{"compound": "Ba2 Br1 Cu1 O2", "space_group": "R-3m, #166", "method": "r²SCAN+rVV10", "Ba 5p orbital occupancy per atom": 5.9, "occupied Ba 5p band center relative to the valence band maximum [eV]": -11.83, "Cu 3d orbital occupancy per atom": 9.5, "occupied Cu 3d band center relative to the valence band maximum [eV]": -1.39, "O 2p orbital occupancy per atom": 5.3, "occupied O 2p band center relative to the valence band maximum [eV]": -2.52}
{"compound": "perovskite TmVO3", "method": "r²SCAN+U", "Tm 5d orbital occupancy per atom": 1.2, "occupied Tm 5d band center relative to the valence band maximum [eV]": -4.81, "V 3d orbital occupancy per atom": 3.1, "occupied V 3d band center relative to the valence band maximum [eV]": -2.51, "O 2p orbital occupancy per atom": 5.0, "occupied O 2p band center relative to the valence band maximum [eV]": -4.23}
{"compound": "Pd9PtCu2 intermetallic", "space_group": "P4/mmm, #123", "method": "r2SCAN", "Pd 4d orbital occupancy per atom": 9.3, "palladium 4d band centre (filled states only, Fermi level at zero) [eV]": -2.65, "Pt 5d orbital occupancy per atom": 9.0, "platinum 5d band centre (filled states only, Fermi level at zero) [eV]": -2.90, "Cu 3d orbital occupancy per atom": 9.8, "copper 3d band centre (filled states only, Fermi level at zero) [eV]": -2.01}
{"compound": "cesium gallium telluride Cs3GaTe3", "space_group": "C2/m, #12", "method": "r²SCAN+rVV10", "Cs 5p orbital occupancy per atom": 6.0, "occupied Cs 5p band center relative to the valence band maximum [eV]": -8.39, "Ga 4s orbital occupancy per atom": 1.1, "occupied Ga 4s band center relative to the valence band maximum [eV]": -6.25, "Ga 4p orbital occupancy per atom": 1.9, "Te 5s orbital occupancy per atom": 1.8}
{"compound": "Pd2In2O7 pyrochlore", "method": "r2SCAN", "Pd 4d orbital occupancy per atom": 7.8, "occupied Pd 4d band center relative to the valence band maximum [eV]": -3.46, "In 5s orbital occupancy per atom": 0.6, "occupied In 5s band center relative to the valence band maximum [eV]": -4.78, "In 5p orbital occupancy per atom": 0.7, "occupied In 5p band center relative to the valence band maximum [eV]": -3.22}
{"compound": "ordered BaGa1.5Al2.5", "space_group": "P-4m2, #115", "method": "r2SCAN", "Al 3p orbital occupancy per atom": 2.3, "aluminum 3p band centre (filled states only, Fermi level at zero) [eV]": -3.10}
{"compound": "chromium telluride CrTe5", "space_group": "P2/m, #10", "method": "r²SCAN+rVV10", "Cr 3d orbital occupancy per atom": 4.9, "chromium 3d band centre (filled states only, Fermi level at zero) [eV]": -2.15, "Te 5s orbital occupancy per atom": 1.9, "tellurium 5s band centre (filled states only, Fermi level at zero) [eV]": -11.27, "Te 5p orbital occupancy per atom": 4.1, "tellurium 5p band centre (filled states only, Fermi level at zero) [eV]": -3.01}
{"compound": "F1 Mn1 P1", "space_group": "P-1, #2", "method": "r2SCAN", "Mn 3d orbital occupancy per atom": 5.3, "occupied Mn 3d band center relative to the valence band maximum [eV]": -2.92, "P 3p orbital occupancy per atom": 3.6, "occupied P 3p band center relative to the valence band maximum [eV]": -3.68, "F 2p orbital occupancy per atom": 5.7, "occupied F 2p band center relative to the valence band maximum [eV]": -6.27}
{"compound": "ordered NiIn0.5Al0.5", "space_group": "P4/mmm, #123", "method": "r2SCAN", "Al 3p orbital occupancy per atom": 2.4, "aluminum 3p band centre (filled states only, Fermi level at zero) [eV]": -4.34}
{"compound": "ordered Zn3In0.25Ga1.75", "space_group": "R-3m, #166", "method": "r2SCAN", "Zn 3d orbital occupancy per atom": 10, "zinc 3d band centre (filled states only, Fermi level at zero) [eV]": -7.87, "In 5s orbital occupancy per atom": 1.5, "indium 5s band centre (filled states only, Fermi level at zero) [eV]": -4.10, "In 5p orbital occupancy per atom": 1.9, "indium 5p band centre (filled states only, Fermi level at zero) [eV]": -4.19}
{"compound": "Cd2 La2 O2 P1 Sb1", "space_group": "P4mm, #99", "method": "r2SCAN", "La 5d orbital occupancy per atom": 1.3, "occupied La 5d band center relative to the valence band maximum [eV]": -4.16, "La 4f orbital occupancy per atom": 0.2, "occupied La 4f band center relative to the valence band maximum [eV]": -3.26, "Cd 4d orbital occupancy per atom": 10, "occupied Cd 4d band center relative to the valence band maximum [eV]": -9.38}
{"compound": "BaCu2Al5 intermetallic", "space_group": "Immm, #71", "method": "r2SCAN", "Ba 5p orbital occupancy per atom": 5.9, "barium 5p band centre (filled states only, Fermi level at zero) [eV]": -13.38, "Cu 3d orbital occupancy per atom": 9.7, "copper 3d band centre (filled states only, Fermi level at zero) [eV]": -4.09, "Al 3p orbital occupancy per atom": 2.4, "aluminum 3p band centre (filled states only, Fermi level at zero) [eV]": -3.39}